First-principles data

## a-InGaZnO (In:Ga:Zn = 2:1:2), Zn atom (bonded to 4 O; 3.64 Å from the defect) at an O vacancy with one H 3.5 Å away (charge -1; as H on metal; the missing O was bonded to 1 In, 1 Ga and 1 Zn; the metals nearest to the vacant site are Zn at 1.7 Å, In at 1.9 Å, In at 2.4 Å, Zn at 3.3 Å and In at 3.4 Å)
LAK on r2SCAN geometries results
remark: such values missed their lab check; a learned potential made the glass; it may ionize in a larger cell; metals trap two of the electrons, and in HSE06 such forms are almost never as stable as charge +1
C_Q(⁶⁷Zn): 26.2 MHz

## amorphous Ga-Zn oxide (Ga:Zn = 1:2), Zn atom (bonded to 4 O at 1.91 to 2.06 Å), defect-free, quenched sample 6
LAK on r2SCAN geometries results
remark: such values missed their lab check; a learned potential made the glass
C_Q(⁶⁷Zn): 22.6 MHz